First-principles data

1. defect chalcopyrite ZnGa2S4 in I-4: CHGNet 0.3.0 (machine-learned potential) energy relative to the P-42m structure 0.93 meV/atom
2. WS2 in P2_1/c: AM05 calculated band gap 0.00 eV [expt.: WS2 (2H, P63/mmc): band gap 1.35 eV (single crystal, 300 K, indirect, optical absorption)]
3. Na2RbBiI6 in Fm-3m: SevenNet-0 (machine-learned potential) bulk modulus 21 GPa
4. 3R-CaSi2 in R-3m, initial space group R-3m, form 1: PBEsol+D3(BJ) density of states within about 0.2 eV of the Fermi level 0.253 states/eV per atom, mean Fermi velocity 4.058 10⁵ m/s
5. BaSrZr2O6 in Pmm2: GGA-PBEsol shear modulus (Hill average) 81.00 GPa, Young's modulus (Hill average) 206.8 GPa, Poisson's ratio (Hill average) 0.277, longitudinal speed of sound in a polycrystal 6.716 km/s, transverse speed of sound in a polycrystal 3.732 km/s
6. NbW3Si8 in Cmmm, +2% strain along [010], no Poisson relaxation: LDA density of states within about 0.4 eV of the Fermi level 0.244 states/eV per atom
7. CHf2O6 in C222: mBJ mean electron effective mass 1.57 electron masses
8. BaVS3 in P6_3/mmc, in the BaZrS3 lattice: GGA-PBE mean distance to the nearest neighbour 2.640 Å, mean distance from the V site to its 6 nearest neighbours 2.435 Å
9. L12 NbRu3 in Pm-3m: GGA-PBE elastic constant C44 171.0 GPa, Poisson's ratio (Hill average) 0.293, longitudinal speed of sound in a polycrystal 6.303 km/s, transverse speed of sound in a polycrystal 3.413 km/s, elastic Debye temperature 462.4 K
10. Sb2SeTe2, freestanding sheet, biaxial strain ε_∥ = +1.5%: GGA-PBEsol (remark: doubtful) electron affinity 4.91 eV
11. Ta3Co2NiSi3 in P3m1: LDA formation energy -0.41 eV per atom
12. Co3Ir in Pmm2: GGA-PBE longest distance from Co to its first shell of neighbours 2.634 Å
13. VPtSe4 in P2/m, at 6 GPa: GGA-PBE net magnetic moment 0.22 μB per atom
14. tetragonal BaTiO3, +1.5% equibiaxial strain in (001): GGA-PBEsol energy relative to the unstrained cell 5.760 meV/atom, mean in-plane stress, positive in tension 4.641 GPa
15. RhCo3 in R-3m: PET-OMat-S (machine-learned potential) (remark: without LO-TO splitting) highest zone-center phonon frequency 253 cm⁻¹
16. SnCdS2 in Cm: HSE06@PBE calculated band gap 0.73 eV
17. Fe3Ni2 in Fmmm, +1% equibiaxial strain in (001): GGA-PBEsol calculated band gap 0.00 eV
18. ZrCl4 in P2/c: PBE+D3(BJ) formation energy -1.92 eV per atom [expt.: formation enthalpy -980.5 kJ/mol (single crystal, 298 K)]
19. AlCu in P-6m2, +2.4% biaxial strain in the (0001) plane: LDA (remark: without LO-TO splitting) highest zone-center phonon frequency 316 cm⁻¹
20. SnSi2 in I4/mmm: GGA-PBEsol volume 18.8 Å³ per atom
21. Cd2Bi2Te5 in P-3m1, on the lattice of Pb2Bi2Te5: HSE06 calculated smallest direct gap 0.181 eV
22. TlCuTiN2 in P-4m2: r²SCAN formation energy -0.38 eV per atom
23. ScYN2 in C2/m: PET-OMat-S (machine-learned potential) bulk modulus 168 GPa
24. LaTaFe4Si4 in C2/m: GGA-PBE volume 14.4 Å³ per atom
25. RhAl in P3m1: r²SCAN elastic Debye temperature 414.9 K
26. La2ScTiO6 in P4/mmm, under 2 GPa pressure: GGA-PBE lattice constant a 4.005 Å, lattice constant c 7.995 Å, density 6.042 g/cm³, mean distance to the nearest neighbour 2.149 Å, shortest distance from O to its first shell of neighbours 1.942 Å, longest distance from O to its first shell of neighbours 2.055 Å
27. TiGe2O6 in C2, -2% equibiaxial strain in (010): GGA-PBE volume 15.6 Å³ per atom
28. Au2Cu3NiSn2 in Pm: MACE-MPA-0 (machine-learned potential) volume 15.9 Å³ per atom
29. BaFe2SnO6 in P4/mmm, in the PbFe2SnO6 lattice: GGA-PBE spin polarisation near the Fermi level 5.68 %, largest spin moment on one atom 2.785 μB
30. ZnSnPAs in I2_12_12_1, +0.75% [001] uniaxial strain: GGA-PBEsol energy relative to the unstrained cell 0.255 meV/atom, uniaxial stress, positive in tension 0.512 GPa
31. HfZrSe4, freestanding sheet, biaxial strain ε_∥ = +2.4%: HSE06@PBE electron affinity 4.57 eV
32. alpha-LiAlO2 in R-3m, +1% equibiaxial strain in (0001): SevenNet-0 (machine-learned potential) lowest optical phonon at the zone centre (negative if imaginary) 219.7 cm⁻¹